First-principles data

At the DFT (r2SCAN) level, Al2O3 with a crystalline TaTiC2 metal gate, interfacial oxygen 2 nm⁻² (remark: a learned potential made the glass; this method failed its lab check) shows an eWF of 5.805 eV. According to DFT (r2SCAN), HfO2 with a Pd3Ti metal gate (remark: a learned potential made the glass; this method failed a lab check: effective work function on HfO₂) has an eWF of 4.237 eV. At the DFT (r2SCAN) level, HfSiO4 with a crystalline Mo3Hf metal gate, interfacial oxygen 4.5 nm⁻² (remark: a learned potential made the glass; this method failed its lab check) shows an eWF of 4.265 eV. According to DFT (r2SCAN), crystalline RhTa on amorphous HfO2 with 4.5 O/nm² between them (remark: a learned potential made the glass; this method failed its lab check) has an eWF of 4.498 eV.